DFT results

Compound, Case, Method, Remark, Work function [eV]
HfTeS2, "Cl substituting for Te in a sheet, 12.5% Cl", PBEsol, doubtful, 5.05